Simulation summary

Task: estimate the r²SCAN+rVV10 result for a shorted capacitor of polar (Pca21) Hf0.5Zr0.5O2 (111) between Ru(0001) electrodes (6 cation planes thick, ordered alloy, hcp Ru strained to fit the film, abrupt single-domain model, polarization counted from cubic fluorite, with 1/4 O added for each outermost cation at its top interface, polarized away from the top interface) (remark: not checked against measurements).
Answer: out-of-plane polarisation at the film centre normalised to the bulk value 107 %